Computed values

Calculations on the reaction MoCl5 → MoCl4* + Cl* at a full inhibitor layer of butanethiol (bound by BuSH → C4H9S* + ½ H2; 5.9 per nm²), less one molecule per cell, on pristine Cu(100) (1.01 nm² cell) with r2SCAN+rVV10 (remark: not checked against measurements; an inhibitor lifts off the surface, over an unknown barrier; includes a rearrangement of the surface; the inhibitors move aside, over an unknown barrier; the reference layer relaxed to a lower form; the top may be a constrained point on the way into the layer) yield an ETS relative to the separated reactants of -0.49 eV and a shift of the transition-state energy by the inhibitor, inhibited less uninhibited surface, each at its best site of 3.70 eV.

With optB88-vdW//r2SCAN+rVV10, we obtain for the reaction [C6H5N]H* + Rh(acac)3 → [C6H5N]Rh(acac)2* + Hacac (Rh(acac)3 = tris(acetylacetonato)rhodium) at a full inhibitor layer of aniline (bound by aniline → C6H6N* + ½ H2; 1.9 per nm²) on bare Ru(0001) (1.57 nm² cell) (remark: not checked against measurements; the top may be a constrained point on the way into the layer) an ETS relative to the separated reactants of 0.24 eV and a reaction barrier from the adsorbed state of 1.41 eV.

Calculations on the reaction [C4H9S]* + Mo(MeCp)(CO)2(NO) → MeCp* + [C4H9S]Mo(CO)2(NO) (Mo(MeCp)(CO)2(NO) = dicarbonyl(methylcyclopentadienyl)(nitrosyl)molybdenum) at a full inhibitor layer of butanethiol (bound by BuSH → C4H9S* + ½ H2; 6.1 per nm²), less one molecule per cell, on pristine W(110) (1.48 nm² cell) with rev-vdW-DF2//r2SCAN+rVV10 (remark: not checked against measurements; from a constrained structure, not a true saddle; the reference layer relaxed to a lower form) yield an ETS relative to the separated reactants of 2.81 eV and a reaction barrier from the adsorbed state of 3.36 eV.

With ωB97M-V//r2SCAN+rVV10, we obtain for the reaction O-[C3H9Si]* + Co(iPr-amd)2 → O-Co(iPr-amd)* + [C3H9Si]iPr-amd (Co(iPr-amd)2 = bis(N,N'-diisopropylacetamidinato)cobalt) at a full inhibitor layer of (dimethylamino)trimethylsilane (bound by SiMe3(NMe2) + H* → SiC3H9* + C2H7N; 2.8 per nm²) on a-SiO₂ with an OH site density of 4.1 sites/nm² (1.45 nm² cell) (remark: not checked against measurements; a higher saddle may lie on the way; from a constrained structure, not a true saddle; one patch of a glass that a learned potential made; the slab has a lower form) an ETS relative to the separated reactants of 1.53 eV and a reaction barrier from the adsorbed state of 2.49 eV.

Calculations on the reaction [C6H5N]H* + Ru(EtCp)(NC4H4) → [C6H5N]Ru(NC4H4)* + EtCpH (Ru(EtCp)(NC4H4) = (ethylcyclopentadienyl)(pyrrolyl)ruthenium) at a full inhibitor layer of aniline (bound by aniline → C6H6N* + ½ H2; 4.5 per nm²), less one molecule per cell, on bare TiN(100) slab (1.78 nm² cell) with optB88-vdW//r2SCAN+rVV10 (remark: not checked against measurements; from a constrained structure, not a true saddle) yield an ETS relative to the separated reactants of 2.36 eV and a reaction barrier from the adsorbed state of 3.13 eV.

Calculations on the reaction O-[C4H12NSi]* + MoO2Cl2 → O-MoOCl2(O[C4H12NSi])* at a full inhibitor layer of bis(dimethylamino)dimethylsilane (bound by SiMe2(NMe2)2 + H* → SiC4H12N* + C2H7N; 1.7 per nm²) on a-HfO₂ with an OH site density of 6.7 sites/nm² (1.19 nm² cell) with r2SCAN+rVV10 (remark: not checked against measurements; an unconfirmed saddle; one patch of a glass that a learned potential made) yield an ETS relative to the separated reactants of 0.78 eV and a reaction barrier from the adsorbed state of 2.46 eV.

With rev-vdW-DF2//r2SCAN+rVV10, we obtain for the reaction MoO2Cl2 → MoO2Cl2* (between the inhibitors) at a full inhibitor layer of hexanethiol (bound by HexSH → C6H13S* + ½ H2; 5.9 per nm²), less one molecule per cell, on pristine Mo(110) (1.54 nm² cell) (remark: not checked against measurements; the inhibitors move aside, over an unknown barrier; the reference layer relaxed to a lower form; the top may be a constrained point on the way into the layer) an ETS relative to the separated reactants of 0.00 eV.

Calculations on the reaction Ru(EtCp)2 → Ru(EtCp)* + EtCp* (Ru(EtCp)2 = bis(ethylcyclopentadienyl)ruthenium) at a full inhibitor layer of trimethoxy(propyl)silane (bound by Si(nPr)(OMe)3 → SiC6H15O3* + ½ H2; 1.4 per nm²), less one molecule per cell, on pristine Co(0001) (1.47 nm² cell) with r2SCAN+rVV10 (remark: not checked against measurements; from a constrained structure, not a true saddle) yield an ETS relative to the separated reactants of 0.18 eV and a shift of the transition-state energy by the inhibitor, inhibited less uninhibited surface, each at its best site of 0.79 eV.

With r2SCAN+rVV10, we obtain for the reaction HfCl4 → HfCl3* + Cl* at a full inhibitor layer of butanethiol (bound by BuSH → C4H9S* + ½ H2; 6.5 per nm²), less one molecule per cell, on bare NiAl(110) slab (0.92 nm² cell) (remark: not checked against measurements; the reference layer relaxed to a lower form) an ETS relative to the separated reactants of 1.00 eV, a reaction barrier from the adsorbed state of 1.38 eV, a shift of the transition-state energy by the inhibitor, inhibited less uninhibited surface, each at its best site of 2.17 eV and a reaction energy from the separated reactants to the adsorbed products of -0.34 eV.

With r2SCAN+rVV10, we obtain for the reaction MoCl5 → MoCl4* + Cl* at a full inhibitor layer of ethanol (bound by EtOH + OH* → C2H5O* + H2O; 3.4 per nm²), less one molecule per cell, on amorphous WO₃ with 4.1 OH/nm² (model of the native oxide on W) (1.46 nm² cell) (remark: not checked against measurements; a lower path may exist; one patch of a glass that a learned potential made; the top may be a constrained point on the way into the layer) an ETS relative to the separated reactants of -0.72 eV, a reaction barrier from the adsorbed state of 0.34 eV and a shift of the transition-state energy by the inhibitor, inhibited less uninhibited surface, each at its best site of 0.02 eV.